SrMg2Zn2O5 (space group C2/m) | revTPSS (remark: doubtful: it includes the strain energy of another functional's geometry) | E$_{mix}$ (ref. SrMg$_{4}$O$_{5}$ and SrZn$_{4}$O$_{5}$, both C2/m) -20.13 meV/atom
SrMgZn$_{3}$O$_{5}$ (space group #8) | DFT-HSE06 (remark: doubtful: it includes the strain energy of another functional's geometry) | E$_{mix}$ (ref. SrMg$_{4}$O$_{5}$ and SrZn$_{4}$O$_{5}$, both C2/m) -11.14 meV/atom